When Ga₂MgNiRh₄ (P4/mmm) is calculated with r²SCAN, the volume is 13.4 A^3/atom. When Cs2TiH4F10 (P21/c) is calculated with r²SCAN, the volume is 14.9 A^3/atom. We ran r2SCAN+U on K₃O₆Ra₂U (C2/m) and found that its volume is 20.2 A^3/atom. We ran r2SCAN+rVV10 on HgPtCl6 (C2/c) and found that its volume is 23.9 A^3/atom. We ran r2SCAN+rVV10 on C₁₃H₂₂O (P2₁) and found that its volume is 7.7 A^3/atom. We ran r²SCAN on CaPdAl4 (Cmcm) and found that its volume is 18.7 A^3/atom. We ran r2SCAN+U on Ni₂O₄Zn (P1) and found that its volume is 9.9 A^3/atom. We ran r2SCAN+U on CrF₉Tl₃Zn₂ (C2/m) and found that its volume is 14.4 A^3/atom.